Calculated properties

TiAl3-type Ga₃Hf, (101)-oriented single crystal, current direction [010], completely diffuse boundary scattering at the surfaces / r2SCAN + a Boltzmann size-effect model (remark: not checked against measurements; its bulk resistivity comes from a calculation that missed its lab check) / ρ_film (5 nm, 295 K) 30.5 micro-ohm cm / ρ_film (10 nm, 295 K) 21.1 micro-ohm cm / ρ_film (20 nm, 295 K) 16.0 micro-ohm cm
B2 GaRu (space group #221), (110)-oriented single crystal, current direction [001], completely diffuse boundary scattering at the surfaces / r2SCAN + a Boltzmann size-effect model (remark: not checked against measurements; its bulk resistivity comes from a calculation that missed its lab check) / ρ_film (5 nm, 295 K) 15.1 micro-ohm cm / ρ_film (10 nm, 295 K) 12.6 micro-ohm cm / ρ_film (20 nm, 295 K) 11.4 micro-ohm cm
ScGe₂ (space group #63), monocrystalline, zero surface specularity, mean over crystallographic orientations / PBEsol + a Boltzmann size-effect model (remark: not checked against measurements; its bulk resistivity comes from a calculation that missed its lab check) / ρ_film (5 nm, 295 K) 30.2 micro-ohm cm / ρ_film (10 nm, 295 K) 23.7 micro-ohm cm / ρ_film (20 nm, 295 K) 20.3 micro-ohm cm / ρ_film (50 nm, 295 K) 18.4 micro-ohm cm
CrB-type AlZr, (101)-oriented single crystal, current direction [10-1], completely diffuse boundary scattering at the surfaces / r2SCAN + a Boltzmann size-effect model (remark: not checked against measurements; its bulk resistivity comes from a calculation that missed its lab check) / ρ_film (5 nm, 295 K) 56.2 micro-ohm cm / ρ_film (10 nm, 295 K) 44.0 micro-ohm cm / ρ_film (20 nm, 295 K) 37.9 micro-ohm cm